Simulation summary

formula  case  measured  functional  E_vac − E_CBM [eV]
(10-10) WZ indium(III) phosphide surface  thickness t = 10.8 Å  InP (zinc blende, F-43m): electron affinity 4.38 eV (300 K)  DFT (PBEsol)  4.12